Computed values

[LAK] θ-tantalum nitride, -3% (0001) biaxial strain, out-of-plane dimension fixed: electronic density of states near the Fermi level (within about 0.2 eV) = 0.021 states/eV per atom, energy difference ΔE with respect to the unstrained lattice = 58.48 meV per atom, mean in-plane stress σ∥ (positive = tensile) = -29.94 GPa